DFT results

Ag2Nb2(P2O7)3 (P63/m)
functional: HSE06
calculated least direct gap: 2.60 eV
calculated band gap with spin-orbit coupling: 2.50 eV

Cu5Au (P4/mmm)
functional: r2SCAN
colour CIELAB (L*): 85
colour CIELAB (a*): 1
colour CIELAB (b*): 6
colour CIELAB (C*): 6

Zr4AgC3 (P63/mmc)
functional: r2SCAN
field gradient Vzz (Ag): -7.50 ×10²¹ V/m²
field gradient's asymmetry (Ag): 0.00

BaRhZnIn2 (P4/mmm)
functional: r2SCAN
calculated band gap: 0.0 eV

Cs3BeF5 (I4/mcm)
functional: r2SCAN
bulk modulus: 28 GPa

Ag7ZnAl4 (C2/m)
functional: r2SCAN
states at the Fermi level: 0.21 per eV per atom

YIrC (P42/mmc)
functional: r2SCAN
formation energy: -0.6 eV/atom

NiPd2Ag (P4/mmm)
functional: r2SCAN
mean Bader charge (Ni): 0.35 e
mean Bader charge (Pd): -0.22 e
mean Bader charge (Ag): 0.09 e

Y2ZrZn (P4/mmm)
functional: r2SCAN
wavelength (dip in reflectance): 480 nm
reflectance (dip in reflectance): 48 %

SrZn2As2 (I4/mmm)
functional: r2SCAN
nearest neighbours (Zn–As): 2.55 Å
nearest neighbours (Sr–As): 3.36 Å

Cu2OCl2 (Fddd)
functional: r²SCAN+U
nearest neighbours (Cu–O): 1.95 Å
nearest neighbours (Cu–Cl): 2.27 Å

Ba2AlGeP (P21/m)
functional: r²SCAN+rVV10
band centre from the valence band top (filled shells, Ge 4p): -1.27 eV
electrons per atom (filled shells, P 3p): 4.7
band centre from the valence band top (filled shells, P 3p): -1.81 eV